First-principles data

[rev-vdW-DF2] an adlayer of CO on Rh(100), 1.16 nm² cell (remark: a forced packing, past saturation): average adsorption energy per adsorbate at a coverage of 15.5 nm⁻² (negative if bound) = -1.43 eV
[r2SCAN+rVV10//rev-vdW-DF2] adlayer of dmbd on Al/Ru-terminated RuAl(110), 1.01 nm² cell, dmbd: 2,3-dimethylbutadiene (remark: not checked against measurements; the slab's lower magnetic state isn't used): average adsorption energy per adsorbate at a coverage of 1.0 nm⁻² (negative if bound) = -2.44 eV, average adsorption energy per adsorbate at a coverage of 2.0 nm⁻² (negative if bound) = -2.17 eV, average adsorption energy per adsorbate at a coverage of 3.0 nm⁻² (negative if bound) = -1.73 eV
[optB88-vdW//rev-vdW-DF2] an adlayer of CH3 on Al/Cu-terminated θ-CuAl2(101), 1.41 nm² cell (remark: not checked against measurements): average adsorption energy per adsorbate at a coverage of 0.7 nm⁻² (negative if bound) = -2.18 eV, average adsorption energy per adsorbate at a coverage of 2.8 nm⁻² (negative if bound) = -2.17 eV, average adsorption energy per adsorbate at a coverage of 4.3 nm⁻² (negative if bound) = -2.15 eV, average adsorption energy per adsorbate at a coverage of 5.7 nm⁻² (negative if bound) = -2.09 eV, average adsorption energy per adsorbate at a coverage of 7.1 nm⁻² (negative if bound) = -2.03 eV
[rev-vdW-DF2] an adlayer of CO on Al/Cu-terminated η2-CuAl(001) (axes b < c < a), 1.23 nm² cell (remark: not checked against measurements): average adsorption energy per adsorbate at a coverage of 0.8 nm⁻² (negative if bound) = -0.77 eV, average adsorption energy per adsorbate at a coverage of 4.1 nm⁻² (negative if bound) = -0.72 eV, average adsorption energy per adsorbate at a coverage of 5.7 nm⁻² (negative if bound) = -0.70 eV, average adsorption energy per adsorbate at a coverage of 8.1 nm⁻² (negative if bound) = -0.70 eV, average adsorption energy per adsorbate at a coverage of 9.7 nm⁻² (negative if bound) = -0.70 eV, average adsorption energy per adsorbate at a coverage of 12.2 nm⁻² (negative if bound) = -0.61 eV